DFT results

monoclinic hafnium dioxide (space group P21/c, monoclinic), W–H defect pair (W_{Hf}–H_{i}), net spin 1 μB at charge +2 and 2 μB at charge +1, in a metastable form at charge +1 | r2SCAN + one-dimensional multiphonon theory with HSE06 coupling (remark: the spin is unsure; the pair isn't bound at some charges; from an extrapolated curve; other routes probably dominate; such values missed their lab check badly, and real capture can be far faster) | direct multiphonon capture cross-section at 300 K (electron capture at charge +2): 5.3e-17 cm²